Calculated properties

Within DFT (r2SCAN), titanium on the Sc sublattice at the Σ5 (210)[001] symmetric tilt grain boundary in L1₂-ordered Al<sub>3</sub>Sc (0.89 solute atoms per nm²) is found to have a shortest Ti–Al interatomic distance of 2.74 Å and an additional expansion perpendicular to the boundary plane vs. the clean boundary of 0.01 Å.